DFT results

| Formula | Space group | Method | Remark | ΔH_mix relative to Sn2Si3CGe4 (Cm) and Pb2Si3CGe4 (Cm) [meV atom⁻¹] |
|---|---|---|---|---|
| SnPbSi3CGe4 | Cm | GGA-PBE | doubtful: the cell and its end members may not have kept one structure | 24.83 |